At the PBEsol level, the tetragonal AlBNb4 (101) surface [#124] (5.8 Å thick layer) shows an E_surf of 2.73 J/m2.
At the LDA level, the tetragonal BiCaCu (001) surface [#129] (13.8 Å thick layer) shows an E_surf of 0.51 J/m2.